Simulation summary

Compound & Space group & Method & Volume [Å³ per atom] \\
\hline
CaMgSn2O6 & Imm2 & r2SCAN & 11.9 \\